Simulation summary

Task: estimate the HSE06 on r2SCAN geometries result for an H atom (of a hydroxyl; nearest O at 0.969 and 2.38 Å; its O has In at 2.21 Å (which has 6 O), In at 2.22 Å (5 O), In at 2.55 Å (4 O)) at interstitial H (charge -1; as a hydroxyl; nearest metals In at 2.6 Å, Ga at 2.6 Å, In at 2.6 Å, In at 2.6 Å and Ga at 2.9 Å) in amorphous 3:2:1 indium-gallium-zinc oxide (remark: such values missed their lab check, which had only other elements; a learned potential made the glass; it may ionize in a larger cell; metals trap two of the electrons, and in HSE06 such forms are almost never as stable as charge +1).
Answer: ²H quadrupolar coupling constant (C_Q) 0.293 MHz and quadrupolar asymmetry parameter η_Q 0.03

Q: What does HSE06 on r2SCAN geometries give for an H atom (neighbours In at 1.82 Å (which has 4 O), In at 1.94 Å (3 O); nearest O at 2.54 and 2.71 Å) at an O vacancy holding two H (charge 0; as two H on metals; the missing O was bonded to 3 In; nearest metals In at 1.8 Å, In at 2.3 Å, In at 2.4 Å, In at 3.1 Å and In at 3.3 Å) in amorphous In-Zn oxide (In:Zn = 5:1) (remark: such values missed their lab check, which had only other elements; a learned potential made the glass)?
A: The ²H quadrupolar coupling constant (C_Q) is 0.072 MHz and the quadrupolar asymmetry parameter η_Q is 0.15.

Q: What does LAK on r2SCAN geometries give for an H atom (of a hydroxyl; nearest O at 1.022 and 1.54 Å; its O has Ga at 1.90 Å (which has 4 O), Zn at 2.03 Å (4 O), Zn at 2.15 Å (5 O)) at interstitial H (charge -1; as a hydroxyl; nearest metals Ga at 2.3 Å, Zn at 2.4 Å, Zn at 2.5 Å, Zn at 2.6 Å and In at 2.6 Å) in amorphous InGaZnO4 cooled from the melt at 3 K/ps (remark: such values missed their lab check, which had only other elements; a learned potential made the glass; it may ionize in a larger cell; metals trap two of the electrons, and in HSE06 such forms are almost never as stable as charge +1)?
A: The ²H quadrupolar coupling constant (C_Q) is 0.136 MHz and the quadrupolar asymmetry parameter η_Q is 0.15.

Q: What does LAK on r2SCAN geometries give for an H atom (neighbours In at 1.91 Å (which has 5 O), In at 1.99 Å (5 O); nearest O at 2.70 and 2.75 Å) at an O vacancy holding two H (charge +2; as one H on metal and a hydroxyl; the missing O was bonded to 3 In; nearest metals In at 1.9 Å, In at 2.3 Å, In at 2.7 Å, Zn at 3.3 Å and Zn at 3.4 Å) in a-In-Zn-O (cation ratio In:Zn = 1:1) (remark: such values missed their lab check, which had only other elements; a learned potential made the glass; includes a lasting rearrangement of the glass)?
A: The ²H quadrupolar coupling constant (C_Q) is 0.062 MHz and the quadrupolar asymmetry parameter η_Q is 0.06.

Task: estimate the LAK on r2SCAN geometries result for an H atom (of a hydroxyl; nearest O at 0.972 and 1.96 Å; its O has Ga at 1.87 Å (which has 4 O), Ga at 2.06 Å (5 O)) at interstitial H (charge +1; as a hydroxyl; nearest metals Ga at 2.4 Å, Ga at 2.5 Å, Ga at 2.6 Å, Ga at 2.8 Å and Ga at 3.1 Å) in amorphous In-Ga oxide (In:Ga = 1:5) (remark: such values missed their lab check, which had only other elements; a learned potential made the glass; includes a lasting rearrangement of the glass).
Answer: ²H quadrupolar coupling constant (C_Q) 0.267 MHz and quadrupolar asymmetry parameter η_Q 0.07

Task: estimate the HSE06 on r2SCAN geometries result for an H atom (neighbours Ga at 1.55 Å (which has 4 O); nearest O at 2.67 and 2.69 Å) at interstitial H (charge -1; as H on metal; nearest metals Ga at 1.6 Å, Ga at 2.7 Å, Ga at 3.2 Å, Ga at 3.2 Å and Zn at 3.4 Å) in amorphous Ga-Zn oxide (Ga:Zn = 5:1) (remark: such values missed their lab check, which had only other elements; a learned potential made the glass; usually not the lowest form at this charge; includes a lasting rearrangement of the glass).
Answer: ²H quadrupolar coupling constant (C_Q) 0.077 MHz and quadrupolar asymmetry parameter η_Q 0.07

Task: estimate the r2SCAN meta-GGA result for an H atom (neighbours Zn at 1.62 Å (which has 3 O), Zn at 1.75 Å (3 O); nearest O at 2.51 and 2.81 Å) at an O vacancy with one H 3.2 Å away (charge -1; as H on metal; the missing O was bonded to 4 Zn; the metals nearest to the vacant site are Zn at 1.5 Å, Zn at 1.6 Å, Zn at 2.0 Å, Zn at 2.7 Å and Zn at 3.2 Å) in a-In-Zn-O (cation ratio In:Zn = 1:3) (remark: such values missed their lab check, which had only other elements; a learned potential made the glass; it may ionize in a larger cell; metals trap two of the electrons, and in HSE06 such forms are almost never as stable as charge +1).
Answer: ²H quadrupolar coupling constant (C_Q) 0.051 MHz and quadrupolar asymmetry parameter η_Q 0.61

Task: estimate the r2SCAN meta-GGA result for an H atom (of a hydroxyl; nearest O at 0.971 and 2.42 Å; its O has Zn at 1.94 Å (which has 4 O), Zn at 2.04 Å (4 O), Zn at 2.14 Å (4 O)) at an O vacancy holding two H (charge +2; as one H on metal and a hydroxyl; the missing O was bonded to 1 Ga and 3 Zn; nearest metals Ga at 1.7 Å, Zn at 2.1 Å, Zn at 2.3 Å, Zn at 2.9 Å and Ga at 3.4 Å) in a-Ga-Zn-O (cation ratio Ga:Zn = 1:2) (remark: such values missed their lab check, which had only other elements; a learned potential made the glass).
Answer: ²H quadrupolar coupling constant (C_Q) 0.281 MHz and quadrupolar asymmetry parameter η_Q 0.06

Q: What does r2SCAN meta-GGA give for an H atom (neighbours Ga at 1.73 Å (which has 5 O), Zn at 1.75 Å (4 O); nearest O at 2.50 and 2.67 Å) at an O vacancy with one H 2.8 Å away (charge -1; as H on metal; the missing O was bonded to 3 In; the metals nearest to the vacant site are In at 1.9 Å, In at 2.0 Å, In at 2.5 Å, In at 3.1 Å and In at 3.2 Å) in amorphous 4:2:3 indium-gallium-zinc oxide (remark: such values missed their lab check, which had only other elements; a learned potential made the glass; metals trap two of the electrons, and in HSE06 such forms are almost never as stable as charge +1; the sign means little, as η is near 1)?
A: The ²H quadrupolar coupling constant (C_Q) is -0.039 MHz and the quadrupolar asymmetry parameter η_Q is 0.96.

Task: estimate the r2SCAN meta-GGA result for an H atom (of a hydroxyl; nearest O at 0.971 and 2.10 Å; its O has Ga at 1.93 Å (which has 5 O), Zn at 2.18 Å (5 O), Zn at 2.24 Å (5 O)) at interstitial H (charge +1; as a hydroxyl; nearest metals Ga at 2.3 Å, Zn at 2.6 Å, Zn at 2.6 Å, Ga at 3.0 Å and Zn at 3.3 Å) in a-Ga-Zn-O (cation ratio Ga:Zn = 2:1) (remark: such values missed their lab check, which had only other elements; a learned potential made the glass).
Answer: ²H quadrupolar coupling constant (C_Q) 0.284 MHz and quadrupolar asymmetry parameter η_Q 0.04

Task: estimate the HSE06 on r2SCAN geometries result for an H atom (neighbours In at 1.76 Å (which has 5 O), Zn at 1.84 Å (4 O); nearest O at 2.27 and 2.52 Å) at an O vacancy holding one H (charge -1; as H on metal; the missing O was bonded to 3 In and 1 Zn; nearest metals In at 1.9 Å, In at 2.1 Å, In at 2.6 Å, Zn at 2.7 Å and In at 2.9 Å) in a-In-Zn-O (cation ratio In:Zn = 2:1) (remark: such values missed their lab check, which had only other elements; a learned potential made the glass; it may ionize in a larger cell; metals trap two of the electrons, and in HSE06 such forms are almost never as stable as charge +1).
Answer: ²H quadrupolar coupling constant (C_Q) 0.052 MHz and quadrupolar asymmetry parameter η_Q 0.34

Task: estimate the LAK on r2SCAN geometries result for an H atom (neighbours In at 1.81 Å (which has 4 O), In at 1.86 Å (4 O); nearest O at 2.15 and 2.73 Å) at interstitial H (charge -1; as H on metal; nearest metals In at 1.8 Å, In at 1.9 Å, In at 3.1 Å, In at 3.3 Å and Ga at 3.4 Å) in amorphous 3:1:1 indium-gallium-zinc oxide (remark: such values missed their lab check, which had only other elements; a learned potential made the glass; usually not the lowest form at this charge).
Answer: ²H quadrupolar coupling constant (C_Q) 0.064 MHz and quadrupolar asymmetry parameter η_Q 0.31

Task: estimate the r2SCAN meta-GGA result for an H atom (neighbours In at 1.90 Å (which has 5 O), In at 1.97 Å (6 O); nearest O at 2.48 and 2.53 Å) at interstitial H (charge -1; as H on metal; nearest metals In at 1.9 Å, In at 2.0 Å, Ga at 3.0 Å, Ga at 3.2 Å and In at 3.4 Å) in amorphous In-Ga-Zn oxide (In:Ga:Zn = 2:3:1) (remark: such values missed their lab check, which had only other elements; a learned potential made the glass; the structure isn't a minimum in HSE06; usually not the lowest form at this charge).
Answer: ²H quadrupolar coupling constant (C_Q) 0.039 MHz and quadrupolar asymmetry parameter η_Q 0.66

Task: estimate the r2SCAN meta-GGA result for an H atom (of a hydroxyl; nearest O at 0.976 and 1.81 Å; its O has Zn at 1.93 Å (which has 4 O), Zn at 2.08 Å (5 O), Zn at 2.14 Å (5 O)) at interstitial H (charge -1; as a hydroxyl; nearest metals Zn at 2.3 Å, Zn at 2.4 Å, Zn at 2.5 Å, Zn at 2.6 Å and In at 2.8 Å) in amorphous 2:1:3 indium-gallium-zinc oxide (remark: such values missed their lab check, which had only other elements; a learned potential made the glass; metals trap two of the electrons, and in HSE06 such forms are almost never as stable as charge +1; includes a lasting rearrangement of the glass).
Answer: ²H quadrupolar coupling constant (C_Q) 0.256 MHz and quadrupolar asymmetry parameter η_Q 0.06

Task: estimate the HSE06 on r2SCAN geometries result for an H atom (neighbours Zn at 1.60 Å (which has 2 O), In at 1.92 Å (4 O); nearest O at 2.43 and 2.47 Å) at an O vacancy holding two H (charge 0; as two H on metals; the missing O was bonded to 2 In and 2 Zn; nearest metals Zn at 1.9 Å, In at 2.2 Å, In at 2.5 Å, Zn at 2.7 Å and Zn at 3.6 Å) in a-In-Zn-O (cation ratio In:Zn = 1:5) (remark: such values missed their lab check, which had only other elements; a learned potential made the glass).
Answer: ²H quadrupolar coupling constant (C_Q) 0.063 MHz and quadrupolar asymmetry parameter η_Q 0.47

Q: What does HSE06 on r2SCAN geometries give for an H atom (of a hydroxyl; nearest O at 0.969 and 2.73 Å; its O has Ga at 1.88 Å (which has 4 O), Zn at 2.07 Å (4 O)) at interstitial H (charge -1; as a hydroxyl; nearest metals Ga at 2.4 Å, Zn at 2.6 Å, In at 3.0 Å, Ga at 3.1 Å and Ga at 3.5 Å) in amorphous 1:2:1 indium-gallium-zinc oxide (remark: such values missed their lab check, which had only other elements; a learned potential made the glass; it may ionize in a larger cell; metals trap two of the electrons, and in HSE06 such forms are almost never as stable as charge +1)?
A: The ²H quadrupolar coupling constant (C_Q) is 0.296 MHz and the quadrupolar asymmetry parameter η_Q is 0.07.